crystal & space group & theory & density of states within about 0.4 eV of the Fermi energy [states/eV per atom] & intraband plasma frequency ω$_{p}$ (isotropic average) [eV] & direction-averaged ρλ [10⁻¹⁶ Ω m²] \\
\hline
RhTe2 & C2/m & PBE+D3(BJ) & 0.507 & 5.627 & 12.05 \\